DFT results

Within DFT-HSE06, substitutional As on the O site in HfZrO4 (space group No. 2) (an ordered alloy, on the 2i site with 1 Hf + 2 Zr + 1 O neighbours at a mean 2.20 Å) is found to have a d_min(As–O), q = +7 of 1.75 Å, a magnitude of the As displacement from its lattice site for defect charge +7 of 2.58 Å and a magnitude of the As displacement from its lattice site for defect charge +3 of 1.87 Å.
Within DFT-r2SCAN, an interstitial As atom in ZrSiO4 (space group No. 141) (remark: the guest may have taken a host atom's site) is found to have a d_min(As–O), q = +3 of 1.75 Å.